Relaxed structures from a DFT study of atomic F adsorbed on Si-terminated IrSi(011) (axes b < a < c) precovered with 5.7 F per nm²

They can include metastable forms and reference structures, such as a clean host or a free molecule. Learned potentials proposed many of the starting structures, and made any amorphous part.

A slab (F10Ir48Si48), relaxed in rev-vdW-DF2 with the first 48 atoms held:
106
Lattice="13.176 0 0 -5.5698 11.9409 0 0 0 22.5" pbc="T T F"
Si 6.923 2.416 6
Si -0.296 2.818 6
Si 2.237 5.401 6
Si 8.194 5.803 6
Si -2.449 8.386 6
Si 3.507 8.788 6
Si 6.04 11.371 6
Si -1.179 11.774 6
Ir 0.398 0.6 6.788
Ir 4.62 2.107 6.788
Ir 8.888 3.585 6.788
Ir -0.066 5.092 6.788
Ir 4.201 6.571 6.788
Ir 8.423 8.078 6.788
Ir -0.485 9.556 6.788
Ir 3.737 11.063 6.788
Ir 6.696 0.194 7.05
Ir 10.963 1.672 7.05
Ir 2.009 3.179 7.05
Ir 6.277 4.657 7.05
Ir -2.677 6.164 7.05
Ir 1.59 7.643 7.05
Ir 5.812 9.15 7.05
Ir -3.096 10.628 7.05
Si 2.703 0.961 7.837
Si 8.66 1.364 7.837
Si 11.193 3.947 7.837
Si 3.973 4.349 7.837
Si 6.506 6.932 7.837
Si -0.713 7.334 7.837
Si 1.82 9.917 7.837
Si 7.777 10.319 7.837
Si 12.434 0.724 8.916
Si 5.215 1.126 8.916
Si 7.747 3.709 8.916
Si 0.528 4.111 8.916
Si 3.061 6.694 8.916
Si 9.018 7.096 8.916
Si -1.625 9.68 8.916
Si 4.331 10.082 8.916
Ir 10.131 0.415 9.704
Ir 1.222 1.894 9.704
Ir 5.444 3.401 9.704
Ir 9.712 4.879 9.704
Ir 0.758 6.386 9.704
Ir 5.025 7.864 9.704
Ir -3.929 9.371 9.704
Ir 0.339 10.849 9.704
Ir 7.515 1.513 9.893
Ir -1.368 2.971 9.9
Ir 2.823 4.479 9.881
Ir 7.119 5.94 9.884
Ir -1.861 7.474 9.927
Ir 2.427 8.923 9.899
Ir 6.621 10.458 9.878
Ir -2.256 11.913 9.882
Si 3.518 2.26 10.698
Si 9.501 2.651 10.723
Si -1.177 5.26 10.737
Si 4.82 5.623 10.707
Si 7.309 8.245 10.685
Si 0.143 8.606 10.744
Si 2.616 11.226 10.692
Si -4.557 11.603 10.7
Si 0.109 2.115 11.929
Si 6.112 2.494 11.947
Si 8.613 5.082 11.88
Si 1.404 5.456 11.852
Si 3.901 8.034 11.925
Si -3.232 8.468 11.928
Si -0.767 11.03 11.914
Si 5.196 11.44 11.924
Ir -2.603 6.218 12.428
Ir 6.846 0.257 12.475
Ir 10.955 1.814 12.467
Ir 2.157 3.241 12.46
Ir 6.284 4.829 12.495
Ir 5.945 9.208 12.462
Ir -3.119 10.818 12.489
Ir 1.555 7.759 12.577
Ir 4.163 1.308 12.716
Ir 3.672 5.792 12.719
Ir 7.96 7.313 12.687
Ir -0.937 8.886 12.748
Ir 3.262 10.243 12.696
Ir 7.469 11.792 12.708
Ir 8.42 2.875 12.774
Ir -0.567 4.347 12.786
Si 9.03 0.588 13.585
Si 1.846 1.016 13.588
Si 4.372 3.584 13.596
Si 5.657 6.969 13.583
Si 8.155 9.575 13.577
Si 1.021 9.956 13.656
Si 10.422 3.795 13.955
Si 0.236 6.298 14.042
F 9.962 5.298 14.563
F -0.899 7.055 14.929
F 9.188 0.54 15.179
F 1.756 1.15 15.184
F 4.527 3.558 15.192
F 1.202 5.712 15.19
F 5.57 7.111 15.178
F 8.305 9.551 15.174
F 0.953 10.125 15.249
F 10.752 3.135 15.385

A slab (F10Ir48Si48), relaxed in rev-vdW-DF2 with the first 48 atoms held:
106
Lattice="13.176 0 0 -5.5698 11.9409 0 0 0 22.5" pbc="T T F"
Si 6.923 2.416 6
Si -0.296 2.818 6
Si 2.237 5.401 6
Si 8.194 5.803 6
Si -2.449 8.386 6
Si 3.507 8.788 6
Si 6.04 11.371 6
Si -1.179 11.774 6
Ir 0.398 0.6 6.788
Ir 4.62 2.107 6.788
Ir 8.888 3.585 6.788
Ir -0.066 5.092 6.788
Ir 4.201 6.571 6.788
Ir 8.423 8.078 6.788
Ir -0.485 9.556 6.788
Ir 3.737 11.063 6.788
Ir 6.696 0.194 7.05
Ir 10.963 1.672 7.05
Ir 2.009 3.179 7.05
Ir 6.277 4.657 7.05
Ir -2.677 6.164 7.05
Ir 1.59 7.643 7.05
Ir 5.812 9.15 7.05
Ir -3.096 10.628 7.05
Si 2.703 0.961 7.837
Si 8.66 1.364 7.837
Si 11.193 3.947 7.837
Si 3.973 4.349 7.837
Si 6.506 6.932 7.837
Si -0.713 7.334 7.837
Si 1.82 9.917 7.837
Si 7.777 10.319 7.837
Si 12.434 0.724 8.916
Si 5.215 1.126 8.916
Si 7.747 3.709 8.916
Si 0.528 4.111 8.916
Si 3.061 6.694 8.916
Si 9.018 7.096 8.916
Si -1.625 9.68 8.916
Si 4.331 10.082 8.916
Ir 10.131 0.415 9.704
Ir 1.222 1.894 9.704
Ir 5.444 3.401 9.704
Ir 9.712 4.879 9.704
Ir 0.758 6.386 9.704
Ir 5.025 7.864 9.704
Ir -3.929 9.371 9.704
Ir 0.339 10.849 9.704
Ir 7.517 1.514 9.905
Ir -1.362 2.974 9.925
Ir 2.821 4.476 9.884
Ir 7.114 5.945 9.886
Ir -1.874 7.466 9.914
Ir 2.431 8.927 9.895
Ir 6.623 10.458 9.886
Ir -2.256 11.913 9.883
Si 3.52 2.257 10.703
Si 9.512 2.659 10.744
Si 4.814 5.628 10.707
Si 7.314 8.239 10.712
Si 0.135 8.605 10.711
Si 2.623 11.226 10.697
Si -4.561 11.608 10.705
Si -1.192 5.272 10.768
Si 8.603 5.107 11.844
Si 1.401 5.427 11.837
Si 6.109 2.488 11.933
Si 3.914 8.044 11.923
Si -0.763 11.015 11.913
Si 5.213 11.473 11.916
Si 0.091 2.175 11.959
Si -3.242 8.426 11.951
Ir 6.855 0.247 12.486
Ir 10.928 1.79 12.495
Ir 2.204 3.226 12.483
Ir 6.276 4.829 12.486
Ir 1.569 7.762 12.529
Ir 5.951 9.23 12.475
Ir -3.119 10.802 12.48
Ir -2.603 6.128 12.566
Ir 4.182 1.288 12.715
Ir 3.673 5.796 12.723
Ir 7.948 7.306 12.739
Ir -0.949 8.853 12.714
Ir 3.286 10.265 12.705
Ir 7.488 11.822 12.721
Ir 8.397 2.883 12.782
Ir -0.483 4.47 12.813
Si 9.029 0.616 13.612
Si 1.865 1.009 13.595
Si 4.396 3.58 13.605
Si 5.645 6.976 13.592
Si 8.158 9.585 13.585
Si 1.022 9.925 13.63
Si 9.851 4.368 14.069
Si 0.314 6.389 14.083
F 11.002 3.631 14.959
F -0.818 7.121 14.994
F 9.195 0.56 15.207
F 1.795 1.132 15.193
F 4.565 3.546 15.198
F 8.924 5.002 15.225
F 1.296 5.793 15.214
F 5.535 7.125 15.184
F 8.302 9.582 15.183
F 0.95 10.086 15.224

A slab (F10Ir48Si48), relaxed in rev-vdW-DF2 with the first 48 atoms held:
106
Lattice="13.176 0 0 -5.5698 11.9409 0 0 0 22.5" pbc="T T F"
Si 6.923 2.416 6
Si -0.296 2.818 6
Si 2.237 5.401 6
Si 8.194 5.803 6
Si -2.449 8.386 6
Si 3.507 8.788 6
Si 6.04 11.371 6
Si -1.179 11.774 6
Ir 0.398 0.6 6.788
Ir 4.62 2.107 6.788
Ir 8.888 3.585 6.788
Ir -0.066 5.092 6.788
Ir 4.201 6.571 6.788
Ir 8.423 8.078 6.788
Ir -0.485 9.556 6.788
Ir 3.737 11.063 6.788
Ir 6.696 0.194 7.05
Ir 10.963 1.672 7.05
Ir 2.009 3.179 7.05
Ir 6.277 4.657 7.05
Ir -2.677 6.164 7.05
Ir 1.59 7.643 7.05
Ir 5.812 9.15 7.05
Ir -3.096 10.628 7.05
Si 2.703 0.961 7.837
Si 8.66 1.364 7.837
Si 11.193 3.947 7.837
Si 3.973 4.349 7.837
Si 6.506 6.932 7.837
Si -0.713 7.334 7.837
Si 1.82 9.917 7.837
Si 7.777 10.319 7.837
Si 12.434 0.724 8.916
Si 5.215 1.126 8.916
Si 7.747 3.709 8.916
Si 0.528 4.111 8.916
Si 3.061 6.694 8.916
Si 9.018 7.096 8.916
Si -1.625 9.68 8.916
Si 4.331 10.082 8.916
Ir 10.131 0.415 9.704
Ir 1.222 1.894 9.704
Ir 5.444 3.401 9.704
Ir 9.712 4.879 9.704
Ir 0.758 6.386 9.704
Ir 5.025 7.864 9.704
Ir -3.929 9.371 9.704
Ir 0.339 10.849 9.704
Ir 7.503 1.503 9.903
Ir -1.369 2.97 9.915
Ir 2.821 4.482 9.882
Ir 7.115 5.943 9.887
Ir -1.87 7.473 9.903
Ir 2.434 8.941 9.915
Ir 6.625 10.452 9.882
Ir -2.258 11.914 9.887
Si 3.514 2.264 10.697
Si 9.516 2.635 10.735
Si -1.176 5.26 10.738
Si 4.812 5.634 10.715
Si 7.317 8.234 10.697
Si 0.143 8.606 10.735
Si 2.627 11.23 10.738
Si -4.561 11.604 10.715
Si 1.41 5.482 11.848
Si 5.214 11.452 11.848
Si 0.09 2.115 11.931
Si 6.126 2.483 11.949
Si 8.584 5.067 11.896
Si 3.893 8.085 11.931
Si -3.247 8.454 11.949
Si -0.789 11.037 11.896
Ir 6.763 0.187 12.459
Ir 2.154 3.254 12.46
Ir 6.24 4.846 12.503
Ir -2.61 6.158 12.459
Ir 5.957 9.225 12.46
Ir -3.133 10.817 12.503
Ir 10.932 1.828 12.588
Ir 1.559 7.799 12.588
Ir 4.15 1.331 12.72
Ir 8.416 2.914 12.727
Ir 3.655 5.828 12.725
Ir 7.953 7.301 12.72
Ir -0.957 8.884 12.727
Ir 7.458 11.798 12.725
Ir -0.51 4.361 12.786
Ir 3.293 10.331 12.786
Si 1.842 1.023 13.593
Si 4.356 3.6 13.597
Si 5.645 6.993 13.593
Si 8.159 9.571 13.597
Si 10.384 3.982 13.683
Si 1.011 9.953 13.682
Si 9.621 0.36 14.04
Si 0.249 6.33 14.041
F 8.449 1.082 14.912
F -0.923 7.052 14.913
F 1.743 1.173 15.187
F 4.493 3.584 15.194
F 1.21 5.762 15.203
F 5.546 7.143 15.187
F 8.296 9.555 15.194
F 5.009 11.734 15.205
F 10.27 4.143 15.275
F 0.897 10.114 15.275

A slab (F10Ir48Si48), relaxed in rev-vdW-DF2 with the first 48 atoms held:
106
Lattice="13.176 0 0 -5.5698 11.9409 0 0 0 22.5" pbc="T T F"
Si 6.923 2.416 6
Si -0.296 2.818 6
Si 2.237 5.401 6
Si 8.194 5.803 6
Si -2.449 8.386 6
Si 3.507 8.788 6
Si 6.04 11.371 6
Si -1.179 11.774 6
Ir 0.398 0.6 6.788
Ir 4.62 2.107 6.788
Ir 8.888 3.585 6.788
Ir -0.066 5.092 6.788
Ir 4.201 6.571 6.788
Ir 8.423 8.078 6.788
Ir -0.485 9.556 6.788
Ir 3.737 11.063 6.788
Ir 6.696 0.194 7.05
Ir 10.963 1.672 7.05
Ir 2.009 3.179 7.05
Ir 6.277 4.657 7.05
Ir -2.677 6.164 7.05
Ir 1.59 7.643 7.05
Ir 5.812 9.15 7.05
Ir -3.096 10.628 7.05
Si 2.703 0.961 7.837
Si 8.66 1.364 7.837
Si 11.193 3.947 7.837
Si 3.973 4.349 7.837
Si 6.506 6.932 7.837
Si -0.713 7.334 7.837
Si 1.82 9.917 7.837
Si 7.777 10.319 7.837
Si 12.434 0.724 8.916
Si 5.215 1.126 8.916
Si 7.747 3.709 8.916
Si 0.528 4.111 8.916
Si 3.061 6.694 8.916
Si 9.018 7.096 8.916
Si -1.625 9.68 8.916
Si 4.331 10.082 8.916
Ir 10.131 0.415 9.704
Ir 1.222 1.894 9.704
Ir 5.444 3.401 9.704
Ir 9.712 4.879 9.704
Ir 0.758 6.386 9.704
Ir 5.025 7.864 9.704
Ir -3.929 9.371 9.704
Ir 0.339 10.849 9.704
Ir 7.492 1.498 9.834
Ir 11.787 2.951 9.887
Ir 2.815 4.5 9.874
Ir 7.108 5.927 9.911
Ir -1.862 7.476 9.88
Ir 2.44 8.947 9.915
Ir 6.635 10.448 9.885
Ir -2.257 11.927 9.914
Si 3.563 2.291 10.682
Si 9.46 2.616 10.699
Si -1.196 5.252 10.685
Si 4.844 5.581 10.711
Si 7.317 8.228 10.696
Si 0.127 8.623 10.733
Si 2.635 11.261 10.724
Si -4.55 11.591 10.737
Si 5.256 11.424 11.816
Si 0.072 2.071 11.909
Si 8.529 5.051 11.905
Si 1.347 5.53 11.916
Si 3.921 8.12 11.933
Si -3.278 8.474 11.932
Si -0.8 11.122 11.89
Ir 6.723 0.277 12.45
Ir 2.104 3.251 12.387
Ir 10.92 1.803 12.517
Ir -2.56 6.219 12.455
Ir 1.579 7.867 12.537
Ir 5.988 9.207 12.478
Ir -3.093 10.806 12.543
Ir 6.182 4.675 12.587
Ir -0.547 4.3 12.696
Ir 3.622 5.856 12.657
Ir 7.962 7.268 12.705
Ir -1.008 8.868 12.747
Ir 4.179 1.441 12.756
Ir 8.453 2.92 12.772
Ir 3.313 10.352 12.758
Ir 7.492 11.785 12.751
Si 1.884 1.038 13.586
Si 6.276 2.34 13.61
Si -0.378 6.613 13.576
Si 5.67 6.887 13.556
Si 8.179 9.548 13.616
Si 0.995 10.071 13.595
Si 4.096 3.728 13.676
Si 10.404 3.97 13.653
Si 9.778 0.297 14.06
F 8.732 0.949 15.096
F 5.554 7.057 15.147
F 5.296 11.6 15.076
F 1.784 1.203 15.177
F 6.317 2.33 15.218
F 10.343 4.126 15.247
F -0.219 6.565 15.172
F 8.324 9.498 15.211
F 0.889 10.196 15.191
F 3.96 3.833 15.268
